r2SCAN predicts that the vacancy–H complex (v_O–H_i) in cubic yttrium sesquioxide (space group Ia-3) (charge -1, atom: Y with 5 O at 2.25 to 2.36 Å and 1 H at 2.28 Å, 2.3 Å from the defect) (remark: leaves out electrons in basins with no nucleus) has a ground-state Bader charge of Y of 2.05 e and an Y Bader charge variation ΔQ with respect to the perfect lattice of -0.16 e.
r²SCAN+rVV10 predicts that one yttrium atom on an unsupported 1H-MoS2 monolayer with a pair of sulfur vacancies stacked directly above one another in the two faces (as adsorbed) has a q_Bader(Y) of 1.60 e, a μ_Y (Hirshfeld) of 0.24 Bohr magnetons, a net magnetic moment (spin) of 1 Bohr magnetons, a minimum Y–Mo separation of 2.88 Å and a minimum Y–S separation of 2.92 Å.
r2SCAN gives Y interstitial in a-Ti42C17N41 (largest interstitial voids as initial sites, relaxed, arithmetic mean over sites) (remark: a learned potential made the glass) a net atomic charge of Y at its resting site from Bader analysis of 1.97 e, a Bader volume of Y at rest of 13.8 Å3, a magnetic moment of Y at rest of 0.0 Bohr magnetons and a first-neighbour distance of the Y atom at its local energy minimum of 2.25 Å.
r2SCAN predicts that Y substituting for In at the (110) antiphase boundary in cubic InAs (indium monoarsenide) (space group F-43m) (with an in-plane translation away from the ideal structure, q = 0) has a Bader charge of Y at the site nearest the fault plane of 1.75 e, a dNN(Y), site closest to fault plane of 2.739 Å, a Bader charge on Y in the bulk-like region far from the fault of 1.82 e, a nearest-neighbor distance of Y far from the fault of 2.765 Å and a V_rel (far from the fault) of 10.6 Å3.
r2SCAN predicts that Cu-site Y at the (111) ESF in cubic Cu (copper) (space group Fm-3m) has a Bader charge of Y at the site nearest the fault plane of 1.51 e, a dNN(Y), site closest to fault plane of 2.655 Å, a Bader charge on Y in the bulk-like region far from the fault of 1.51 e, a nearest-neighbor distance of Y far from the fault of 2.655 Å and a V_rel (far from the fault) of 16.7 Å3.
r2SCAN predicts that the F–Y complex (F_O–Y_Ti) in anatase titanium(IV) oxide (charge 0, atom: Y with 5 O at 2.12 to 2.23 Å and 1 F at 2.25 Å, part of the defect) has a ground-state Bader charge of Y of 2.25 e.
r²SCAN+rVV10 gives Y adatom on a free-standing GaS monolayer containing a single top-layer S vacancy (adatom arriving from the upper side, at its relaxed position) a q_Bader(Y) of 1.54 e, a μ_Y (Hirshfeld) of 0.43 Bohr magnetons, a net magnetic moment (spin) of 1 Bohr magnetons, a minimum Y–S separation of 2.73 Å and a minimum Y–Ga separation of 2.76 Å.
r2SCAN predicts that (10-10) cleavage with Y replacing Al atoms at the fracture plane in hexagonal AlN (aluminium nitride) (space group P63mc) (wurtzite-type, Y sheet concentration 1.62 nm⁻², i.e. 1 per 4 (1×1) cells of the plane, no net charge, original interplanar gap of 1.79 Å at the cut, each half ending in Al and N, Y at the surface following cleavage and relaxation) has an Y Bader charge of 1.98 e, a nearest Y–N separation of 2.089 Å and a height h_Y above the highest host surface atom of 0.47 Å.
r²SCAN+rVV10 gives Y adatom on free-standing N-doped monovacancy graphene, with the 3 atoms around the C vacancy replaced by N (as adsorbed) a q_Bader(Y) of 1.51 e, a μ_Y (Hirshfeld) of 0.70 Bohr magnetons, a net magnetic moment (spin) of 0.94 Bohr magnetons and a minimum Y–N separation of 2.17 Å.
r2SCAN gives Y interstitial in a-WN (largest interstitial voids as initial sites, relaxed, arithmetic mean over sites) (remark: a learned potential made the glass) a net atomic charge of Y at its resting site from Bader analysis of 1.94 e, a Bader volume of Y at rest of 12.5 Å3, a magnetic moment of Y at rest of 0.0 Bohr magnetons and a first-neighbour distance of the Y atom at its local energy minimum of 2.25 Å.
rev-vdW-DF2 predicts that single Y atom on freestanding 1H-TaS2 monolayer with one S vacancy in the top S layer (adatom arriving from the upper side, at its relaxed position) has a q_Bader(Y) of 1.50 e, a μ_Y (Hirshfeld) of 0.00 Bohr magnetons, a net magnetic moment (spin) of 0 Bohr magnetons, a minimum Y–S separation of 2.59 Å and a minimum Y–Ta separation of 3.07 Å.
r2SCAN gives Y on Ta's site in amorphous Ta2N (mean over sites) (remark: a learned potential made the glass) a q_Bader(Y) of 1.58 e, a volume assigned to yttrium by Bader partitioning of the charge density of 13.0 Å3, a μ(Y) of 0.0 Bohr magnetons and a separation of the yttrium atom from its closest neighbor of 2.26 Å.